{"compound": "hexafluorobutadiene adsorbed on Ge(100)-(2×1), with one Cl on each dimer atom", "system": "intact molecule, surface coverage 0.78 nm^-2", "method": "r2SCAN+rVV10", "min. nonbonded d(C···Cl), C in adsorbate, Cl in surface [Å]": 3.27}